We ran r2SCAN meta-GGA on Fe<sub>4</sub>CaB<sub>4</sub> (P4<sub>2</sub>/n) and found that its average volume per atom is 10.6 Å³ per atom.
When AuBiO<sub>2</sub> (R-3m) is calculated with a fit to the RPA's screening (on r²SCAN's bands), the range-separation parameter is 1.29 Å⁻¹.
When SnZnCu<sub>2</sub>SeS<sub>3</sub> (P1) is calculated with r2SCAN meta-GGA, the net spin moment is 0.00 μB per atom.
We ran HSE06 hybrid DFT on BaAgP (P63/mmc) and found that its computed bandgap is 0.77 eV.
We ran r²SCAN+rVV10, against HSE06's band edges on a Fe<sub>i</sub> center in ordered InAs<sub>0.75</sub>P<sub>0.25</sub> (P-43m) and found that its energy separation between the deepest defect level and the nearest band edge is 0.24 eV.
When BaBPO5 (P3221) is calculated with HSE06 hybrid DFT, the computed bandgap is 7.53 eV.
We ran r2SCAN meta-GGA on SnPd<sub>5</sub> (Cmme) and found that its ρ<sub>calc</sub> is 11.50 g/cc, its ΔE vs. competing phases is -3 meV/atom, its cohesive energy is 4.30 eV/atom and its density of states at the Fermi energy is 0.48 per eV per atom.
When zirconium silicon telluride (ZrSiTe) (P4/nmm) is calculated with r²SCAN+D4, the E<sub>f</sub> is -0.91 eV/atom.
When AgSi29N40 (P1) is calculated with HSEsol (remark: the magnetic order is undecided), the highest magnetic moment on any atom is 0.25 μ_B and the J<sub>s</sub> is 0.02 T.
When the AlTi<sub>2</sub>HfN(130) surface (Cmcm) is calculated with r2SCAN meta-GGA (remark: on (130), with the saddle 0.82 eV below the gas), the r2SCAN H<sub>2</sub>O(g) dissociative chemisorption barrier is 0.00 eV.
When the CdCoDy(170) surface (Cmcm) is calculated with r2SCAN meta-GGA, the E<sub>surf</sub> is 1.18 J/m^2.
When PbLi<sub>2</sub>I<sub>4</sub> (Cmmm) is calculated with r²SCAN+rVV10, the ρ<sub>calc</sub> is 5.17 g/cc, the ΔE vs. competing phases is 21 meV/atom and the cohesive energy is 2.81 eV/atom.